An atomically thin sheet of molybdenum(IV) telluride (two layers, parallel, Te over Te) was studied in LDA, where its VBM depth below vacuum equals 5.13 eV.
An atomically thin sheet of molybdenum(IV) sulfide (two layers, turned 180°, S over Mo) was studied in PBE+D3(BJ), where its VBM depth below vacuum equals 5.44 eV.
Within PET-OMat-S (machine-learned potential), PbGeSn₂S₂Se₂ [P4/mmm] (1 + 1 superlattice) is found to have a Voigt–Reuss–Hill shear modulus of 25.00 GPa, an aggregate Young's modulus Y (VRH) of 64.77 GPa, an elastic tensor component C11 of 86.49 GPa, an elastic tensor component C12 of 57.36 GPa, an elastic tensor component C13 of 15.55 GPa and an elastic tensor component C33 of 124.7 GPa.
Within LDA+U, a sheet of Cr2Se2Te (two layers, turned 180°, Te over Cr) (remark: doubtful) is found to have an E_vac − EF of 5.85 eV.